Li$_4$Zn$_3$CdAs$_4$ in P-43m; PBEsol; reciprocal of the direction-averaged inverse hole effective mass 0.103 m_0; shear modulus (VRH average) 40.34 GPa; Hill-averaged Young's modulus 98.35 GPa; highest zone-center phonon frequency of the computed cell 367.4 cm-1; mixing enthalpy with respect to F-43m LiZnAs and F-43m LiCdAs 6.690 meV/atom; VRH Poisson's ratio 0.219
β-cristobalite SiO2 in I-42d, -2% uniaxial strain along [001]; WC; reciprocal of the direction-averaged inverse hole effective mass 3.134 m_0
cubic BAs in F-43m, -2.4% biaxial strain in the (001) plane; PBE+D3; reciprocal of the direction-averaged inverse hole effective mass 0.228 m_0; strain energy 15.97 meV/atom; mean in-plane normal stress in the tension-positive convention -8.031 GPa
3C-SiC in F-43m, +2.4% uniaxial strain along [110], other dimensions held; GFN1-xTB (tight binding); reciprocal of the direction-averaged inverse hole effective mass 0.730 m_0; strain energy 8.071 meV/atom; uniaxial stress σ (positive in tension) 9.379 GPa; vs measured: unstrained SiC (3C, F-43m): hole mass 0.45 m_e